Task: estimate the vdW-DF2 result for TaPt8 in I4/mmm (+0.8% uniaxial strain along [100]).
Answer: volume per atom 17.4 Å3/atom